Computed values

Crystal; Symmetry; Theory; Incompressibility [GPa]
trigonal HfNbCN; P3m1, No. 156; DFT-PBEsol; 291